Q: What does DFT (r2SCAN) give for V₂₃C₆ (Fm3̄m)?
A: The plasma energy is 1.80 eV, the √⟨v_F²⟩ is 1.27 ×10⁵ m/s and the figure of merit ρ_0λ is 21.7 ×10⁻¹⁶ Ω m².

Task: estimate the r²SCAN+rVV10 result for C₅H₆O₂ (P2₁2₁2₁).
Answer: calculated bandgap energy 2.89 eV

Task: estimate the DFT (r2SCAN) result for CaLaCuSn (F4̄3m).
Answer: imaginary part of the dielectric constant due to interband transitions at 0.5 eV 40, imaginary part of the dielectric constant due to interband transitions at 0.75 eV 18, imaginary part of the dielectric constant due to interband transitions at 1 eV 15, imaginary part of the dielectric constant due to interband transitions at 1.25 eV 24, imaginary part of the dielectric constant due to interband transitions at 1.5 eV 21 and imaginary part of the dielectric constant due to interband transitions at 2 eV 18

Q: What does DFT (r2SCAN) give for CaZn₂(O₂)(PO₄)₂ (Pbcn)?
A: The nearest-neighbour O–O distance is 1.20 Å, the first-neighbor distance r(P–O) is 1.52 Å, the first-neighbor distance r(Zn–O) is 1.92 Å and the first-neighbor distance r(Ca–O) is 2.26 Å.

Task: estimate the DFT (r2SCAN) result for LaY₄S₅ (Immm).
Answer: 11 component of the elastic stiffness tensor in Voigt notation 154 GPa, 12 component of the elastic stiffness tensor in Voigt notation 29.0 GPa, 13 component of the elastic stiffness tensor in Voigt notation 104 GPa, 22 component of the elastic stiffness tensor in Voigt notation 229 GPa, 23 component of the elastic stiffness tensor in Voigt notation 28.5 GPa and 33 component of the elastic stiffness tensor in Voigt notation 158 GPa

Q: What does DFT (r2SCAN) give for MoMn₂GaN (P4/mmm)?
A: The density of states at the Fermi level is 0.31 per eV per atom.

Q: What does DFT (r2SCAN) give for BaCrS₂ (P4/nmm)?
A: The imaginary part of the dielectric constant due to interband transitions at 0.5 eV is 4.6, the imaginary part of the dielectric constant due to interband transitions at 0.75 eV is 3.3, the imaginary part of the dielectric constant due to interband transitions at 1 eV is 7.2, the imaginary part of the dielectric constant due to interband transitions at 1.25 eV is 8.2, the imaginary part of the dielectric constant due to interband transitions at 1.5 eV is 2.8 and the imaginary part of the dielectric constant due to interband transitions at 2 eV is 1.4.

Q: What does DFT (r2SCAN) give for ScAu3 (I4/mmm)?
A: The 11 component of the elastic stiffness tensor in Voigt notation is 170 GPa, the 12 component of the elastic stiffness tensor in Voigt notation is 102 GPa, the 13 component of the elastic stiffness tensor in Voigt notation is 128 GPa, the 33 component of the elastic stiffness tensor in Voigt notation is 177 GPa, the 44 component of the elastic stiffness tensor in Voigt notation is 64.5 GPa and the 66 component of the elastic stiffness tensor in Voigt notation is 28.6 GPa.